Simulation summary

| Formula | Space group | Method | Remark | Result |
|---|---|---|---|---|
| Sn2Hf3SSe9 | P3m1 | rVV10 | - | C13 12.55 GPa; C33 38.82 GPa; C44 8.44 GPa; Poisson's ratio from the Hill-averaged bulk and shear moduli 0.260 |
| CuPdTiY | F-43m | HSE06 | without LO-TO splitting | highest phonon wavenumber at q = 0 (without LO–TO splitting) 196 1/cm |